Calculated properties

compound  symmetry  system  functional  remark  result
ordered Hf₀.₅Zr₀.₅O₂  Pc  interstitial O, spin magnetic moments of 1 and 0 μB in charge states -1 and -2, respectively  r2SCAN  one charge is never the lowest (negative U); from an extrapolated curve; such barriers missed their lab check, and real ones can be far lower  Marcus barrier for conduction-band electron capture by the -1 charge state 0.72 eV
rutile SnO2  P42/mnm  Pd on Sn's site, charge +1, spin 1/2, about C2v symmetry, nucleus: Sn with 6 O at 2.06 to 2.09 Å, 4.87 Å from the atom with the most spin, mean of 4 alike  DD-PBE0 on HSE06 geometries  -  net spin within the atom's Voronoi cell 0.000 electrons
the gas-phase ligand exchange TaH3Cp2 + Al(CH3)3 → TaH3(CH3)Cp + Al(CH3)2Cp  -  -  PW6B95-D3(BJ)//ωB97X-D3(BJ)  not checked against measurements; the saddle lies below the separated products  activation enthalpy at 298 K relative to the separated reactants on the singlet surface 135.7 kJ mol⁻¹
the aqueous cleavage of the Ge-Ge bond of Ge(GeH3)(OH)2-GeH3 (a cluster model of germanium) by OH⁻  -  1 further explicit water, etchant at 1 mol/L, associative path  r2SCAN-D4/SMD//B3LYP-D4  this method missed its lab check; with so few waters the barrier may be far off; ωB97M-V's barriers for Ge and SiGe are far above those from measured etch rates  maximum Gibbs energy rise from the reactants or any minimum to a later transition state at 25 °C 50.6 kJ mol⁻¹; decadic logarithm of the Eyring–Polanyi rate per bond in s⁻¹ at 25 °C with etchant at 1 mol dm⁻³ 3.9